| compound | case | method | remark | Na–S nearest-neighbour bond length for charge -1 [angstrom] | off-centre displacement of the Na atom at charge -1 [angstrom] |
|---|---|---|---|---|---|
| rhombohedral MoS2 | Na replacing Mo | r²SCAN+rVV10 | this charge state isn't settled | 2.57 | 0.03 |